Simulation summary

rev-vdW-DF2 run on the reaction SiHCl3* → SiHCl2* + Cl* on Si-terminated Mo3Si(110) (remark: DFT didn't follow the whole path) finished: transition-state Si–Cl bond length for the bond being broken = 2.04 Å, magnitude of the imaginary vibrational wavenumber at the saddle point, slab kept rigid = 37 cm^-1, net QTAIM charge on the adsorbate in the transition state = -0.08 e, ΔZPE‡ (forward) = 0.00 eV
rev-vdW-DF2 run on surface reaction SiClN(C(CH3)(NCH3))(CH3)(ads) → SiN(C(CH3)(NCH3))(CH3)(ads) + Cl(ads) on NiSi(111) (Ni/Si termination) (remark: the surface itself rearranges) finished: transition-state Si–Cl bond length for the bond being broken = 2.51 Å, magnitude of the imaginary vibrational wavenumber at the saddle point, slab kept rigid = 66 cm^-1, net QTAIM charge on the adsorbate in the transition state = -0.58 e, ΔZPE‡ (forward) = 0.04 eV